With r2SCAN+rVV10, we obtain for rhombohedral GaPdSrBa [R3m] a single-crystal elastic constant C11 of 38.9 GPa, a single-crystal elastic constant C12 of 32.8 GPa, a single-crystal elastic constant C13 of 10.0 GPa, a single-crystal elastic constant C33 of 20.1 GPa, a single-crystal elastic constant C44 of 3.8 GPa and a single-crystal elastic constant C14 of 1.9 GPa.
Calculations on orthorhombic ZrIr₂Si [Cmcm] with r2SCAN yield a single-crystal elastic constant C44 of 81.6 GPa, a single-crystal elastic constant C55 of 130 GPa and a single-crystal elastic constant C66 of 122 GPa.
Calculations on triclinic MnSO₄F [P1̄] with r2SCAN+U yield a single-crystal elastic constant C24 of -1.3 GPa, a single-crystal elastic constant C25 of -13.2 GPa, a single-crystal elastic constant C26 of 2.3 GPa, a single-crystal elastic constant C34 of 16.6 GPa, a single-crystal elastic constant C35 of 5.4 GPa and a single-crystal elastic constant C36 of 5.1 GPa.
Calculations on orthorhombic Pt₄PdW [Pmmm] with r2SCAN yield a single-crystal elastic constant C11 of 459 GPa, a single-crystal elastic constant C12 of 211 GPa, a single-crystal elastic constant C13 of 152 GPa, a single-crystal elastic constant C22 of 377 GPa, a single-crystal elastic constant C23 of 223 GPa and a single-crystal elastic constant C33 of 406 GPa.
With r2SCAN+U, we obtain for rhombohedral RuFeMg₂O₆ [R3] a single-crystal elastic constant C11 of 316 GPa, a single-crystal elastic constant C12 of 130 GPa, a single-crystal elastic constant C13 of 116 GPa, a single-crystal elastic constant C33 of 279 GPa, a single-crystal elastic constant C44 of 88.3 GPa and a single-crystal elastic constant C14 of 9.9 GPa.
Calculations on cubic AuCuZrMg [F4̄3m] with r2SCAN yield a single-crystal elastic constant C11 of 153 GPa, a single-crystal elastic constant C12 of 102 GPa and a single-crystal elastic constant C44 of 63.1 GPa.
With r2SCAN+rVV10, we obtain for monoclinic Sn₂Al₂Se₅ [C2/m] a single-crystal elastic constant C11 of 35.4 GPa, a single-crystal elastic constant C12 of 20.7 GPa, a single-crystal elastic constant C13 of 21.7 GPa, a single-crystal elastic constant C22 of 67.3 GPa, a single-crystal elastic constant C23 of 16.3 GPa and a single-crystal elastic constant C33 of 55.7 GPa.
With r2SCAN+rVV10, we obtain for rhombohedral ZnHgSe₂ [R3m] a single-crystal elastic constant C11 of 84.5 GPa, a single-crystal elastic constant C12 of 43.2 GPa, a single-crystal elastic constant C13 of 42.9 GPa, a single-crystal elastic constant C33 of 104 GPa, a single-crystal elastic constant C44 of 16.7 GPa and a single-crystal elastic constant C14 of -7.5 GPa.
Calculations on tetragonal Al₃CuAs₂Se₂ [P4̄m2] with r2SCAN yield a single-crystal elastic constant C11 of 135 GPa, a single-crystal elastic constant C12 of 31.5 GPa, a single-crystal elastic constant C13 of 56.6 GPa, a single-crystal elastic constant C33 of 104 GPa, a single-crystal elastic constant C44 of 47.0 GPa and a single-crystal elastic constant C66 of 24.2 GPa.
With r2SCAN+U, we obtain for CaVF6 [P-1] a single-crystal elastic constant C45 of 0.2 GPa, a single-crystal elastic constant C46 of -7.4 GPa and a single-crystal elastic constant C56 of -13.6 GPa.
With r2SCAN, we obtain for alpha-potassium erbium tungstate a single-crystal elastic constant C46 of -18.8 GPa.
Calculations on tetragonal WNb₄Ta₅ [P4/mmm] with r2SCAN yield a single-crystal elastic constant C11 of 282 GPa, a single-crystal elastic constant C12 of 161 GPa, a single-crystal elastic constant C13 of 156 GPa, a single-crystal elastic constant C33 of 278 GPa, a single-crystal elastic constant C44 of 48.4 GPa and a single-crystal elastic constant C66 of 41.9 GPa.
With r2SCAN, we obtain for monoclinic Ga₃ZnCa₃ [C2/m] a single-crystal elastic constant C46 of 4.1 GPa.
With r2SCAN, we obtain for CuSn(BO3)2 [P-1] a single-crystal elastic constant C24 of -17.8 GPa, a single-crystal elastic constant C25 of 19.2 GPa, a single-crystal elastic constant C26 of 10.9 GPa, a single-crystal elastic constant C34 of -29.4 GPa, a single-crystal elastic constant C35 of 12.9 GPa and a single-crystal elastic constant C36 of 2.6 GPa.
Calculations on cubic AlLa₃ [Pm3̄m] with r2SCAN yield a single-crystal elastic constant C11 of 57.4 GPa, a single-crystal elastic constant C12 of 30.4 GPa and a single-crystal elastic constant C44 of 23.8 GPa.
Calculations on trigonal Sc₄C [P3̄m1] with r2SCAN (remark: elastically unstable) yield a single-crystal elastic constant C11 of 165 GPa, a single-crystal elastic constant C12 of 43.0 GPa, a single-crystal elastic constant C13 of 2.9 GPa, a single-crystal elastic constant C33 of 152 GPa, a single-crystal elastic constant C44 of -14.4 GPa and a single-crystal elastic constant C14 of 1.7 GPa.
Calculations on orthorhombic Sn₂NiMg [Cmcm] with r2SCAN yield a single-crystal elastic constant C44 of 12.5 GPa, a single-crystal elastic constant C55 of 38.2 GPa and a single-crystal elastic constant C66 of 7.0 GPa.
Calculations on La2NiGeO6 [P21/c] with r2SCAN+U yield a single-crystal elastic constant C11 of 305 GPa, a single-crystal elastic constant C12 of 121 GPa, a single-crystal elastic constant C13 of 135 GPa, a single-crystal elastic constant C22 of 258 GPa, a single-crystal elastic constant C23 of 93.5 GPa and a single-crystal elastic constant C33 of 267 GPa.
With r2SCAN, we obtain for monoclinic MoHfAs₄ [Cm] a single-crystal elastic constant C44 of 111 GPa, a single-crystal elastic constant C55 of 82.2 GPa, a single-crystal elastic constant C66 of 80.4 GPa, a single-crystal elastic constant C15 of 1.5 GPa, a single-crystal elastic constant C25 of 14.2 GPa and a single-crystal elastic constant C35 of -8.5 GPa.
Calculations on Ba3NbV2O9 [Cm] with r2SCAN+U yield a single-crystal elastic constant C46 of -9.7 GPa.
With r2SCAN, we obtain for hexagonal In₃Zr₄ [P6/mmm] a single-crystal elastic constant C11 of 211 GPa, a single-crystal elastic constant C12 of 50.4 GPa, a single-crystal elastic constant C13 of 53.0 GPa, a single-crystal elastic constant C33 of 206 GPa and a single-crystal elastic constant C44 of 70.6 GPa.
Calculations on tetragonal SnCaSe₂ [P4/mmm] with r2SCAN+rVV10 yield a single-crystal elastic constant C11 of 98.9 GPa, a single-crystal elastic constant C12 of 50.3 GPa, a single-crystal elastic constant C13 of 16.1 GPa, a single-crystal elastic constant C33 of 133 GPa, a single-crystal elastic constant C44 of 17.9 GPa and a single-crystal elastic constant C66 of 59.0 GPa.
Calculations on Y6PtSe5 [C2/m] with r2SCAN yield a single-crystal elastic constant C11 of 124 GPa, a single-crystal elastic constant C12 of 32.2 GPa, a single-crystal elastic constant C13 of 44.5 GPa, a single-crystal elastic constant C22 of 124 GPa, a single-crystal elastic constant C23 of 44.2 GPa and a single-crystal elastic constant C33 of 109 GPa.
With r2SCAN+U, we obtain for rhombohedral GaCoO₃ [R3̄] a single-crystal elastic constant C15 of -24.1 GPa.
With r2SCAN, we obtain for monoclinic ZnCu₂Ni₂ [C2/m] a single-crystal elastic constant C44 of 97.4 GPa, a single-crystal elastic constant C55 of 56.6 GPa, a single-crystal elastic constant C66 of 97.7 GPa, a single-crystal elastic constant C15 of 36.2 GPa, a single-crystal elastic constant C25 of 2.7 GPa and a single-crystal elastic constant C35 of -39.1 GPa.
Calculations on monoclinic IrLa₂CaO₆ [P2₁/c] with r2SCAN yield a single-crystal elastic constant C46 of 8.4 GPa.
Calculations on monoclinic MoTaCa₂O₆ [C2/m] with r2SCAN+U yield a single-crystal elastic constant C44 of 102 GPa, a single-crystal elastic constant C55 of 98.9 GPa, a single-crystal elastic constant C66 of 58.0 GPa, a single-crystal elastic constant C15 of 23.9 GPa, a single-crystal elastic constant C25 of -33.9 GPa and a single-crystal elastic constant C35 of -30.4 GPa.
Calculations on YFe6Al6 [Immm] with r2SCAN yield a single-crystal elastic constant C11 of 286 GPa, a single-crystal elastic constant C12 of 31.6 GPa, a single-crystal elastic constant C13 of 67.9 GPa, a single-crystal elastic constant C22 of 286 GPa, a single-crystal elastic constant C23 of 12.0 GPa and a single-crystal elastic constant C33 of 277 GPa.
With r2SCAN+U, we obtain for monoclinic RbCr(C₂O₄)₂·2H₂O [C2/m] a single-crystal elastic constant C44 of 11.7 GPa, a single-crystal elastic constant C55 of 14.7 GPa, a single-crystal elastic constant C66 of 10.1 GPa, a single-crystal elastic constant C15 of -6.6 GPa, a single-crystal elastic constant C25 of 4.7 GPa and a single-crystal elastic constant C35 of -14.3 GPa.
With r2SCAN+rVV10, we obtain for triclinic barium hexafluoroarsenate (Ba(AsF₆)₂) [P1̄] a single-crystal elastic constant C24 of -0.1 GPa, a single-crystal elastic constant C25 of -3.3 GPa, a single-crystal elastic constant C26 of -5.2 GPa, a single-crystal elastic constant C34 of 1.5 GPa, a single-crystal elastic constant C35 of -5.8 GPa and a single-crystal elastic constant C36 of 4.4 GPa.
With r2SCAN+rVV10, we obtain for monoclinic CuBiSrSe₃ [P2₁/m] a single-crystal elastic constant C11 of 66.4 GPa, a single-crystal elastic constant C12 of 35.2 GPa, a single-crystal elastic constant C13 of 35.6 GPa, a single-crystal elastic constant C22 of 104 GPa, a single-crystal elastic constant C23 of 24.1 GPa and a single-crystal elastic constant C33 of 81.6 GPa.
Calculations on C9H14AgN3O5 [P-1] with r2SCAN+rVV10 yield a single-crystal elastic constant C11 of 53.2 GPa, a single-crystal elastic constant C12 of 12.2 GPa, a single-crystal elastic constant C13 of 11.9 GPa, a single-crystal elastic constant C22 of 22.0 GPa, a single-crystal elastic constant C23 of 15.7 GPa and a single-crystal elastic constant C33 of 28.5 GPa.